Calculated properties

When TiTe<sub>2</sub> in No. 186 is calculated with r2SCAN+rVV10, the softest optical mode frequency at q = 0 (negative if unstable) is 20.70 1/cm.
When ordered In<sub>0.375</sub>Ga<sub>0.625</sub>P<sub>0.25</sub>As<sub>0.75</sub> in No. 160 (+3.6% shear strain between [1-100] and [0001]) is calculated with optB88-vdW, the calculated VBM–CBM gap is 0.00 eV.
We ran MVS on TaScP<sub>2</sub> in No. 141 and found that its mean density of states in a window of roughly ±0.2 eV centred on E<sub>F</sub> is 0.445 states/eV per atom.
We ran HSE on Na<sub>6</sub>OPo<sub>2</sub> in No. 164 and found that its calculated minimum vertical band gap is 1.644 eV.